1. AlPSe4 in No. 15: r2SCAN+rVV10 bulk modulus 14 GPa
2. BaMn2(P2O7)2 in No. 2: r2SCAN+U bulk modulus 61 GPa
3. HoRuB4 in No. 55: r²SCAN bulk modulus 236 GPa
4. Sc3TiNi4 in No. 123: r²SCAN bulk modulus 127 GPa
5. NiAs-type CrSb in No. 194: r²SCAN bulk modulus 77 GPa
6. Ti2W2Mn in I4/mmm: r²SCAN bulk modulus 153 GPa
7. ZrSe in No. 62: r²SCAN bulk modulus 112 GPa
8. LaAgSe2 in No. 113: r2SCAN+rVV10 bulk modulus 55 GPa
9. Er3Cu3Sb4 in No. 220: r²SCAN bulk modulus 86 GPa
10. MgFe3Rh4 in No. 166: r²SCAN bulk modulus 190 GPa
11. MnFeSi2O6 in No. 15: r2SCAN+U bulk modulus 91 GPa
12. Na3U2TiN6 in No. 12: r²SCAN bulk modulus 111 GPa
13. LuMoO4Cl in No. 2: r²SCAN bulk modulus 74 GPa
14. La8GeSb3Te4 in R-3m: r2SCAN+rVV10 bulk modulus 58 GPa
15. Ba2Ga7Ge in No. 115: r²SCAN bulk modulus 54 GPa
16. AgCu2PSe4 in No. 121: r²SCAN bulk modulus 64 GPa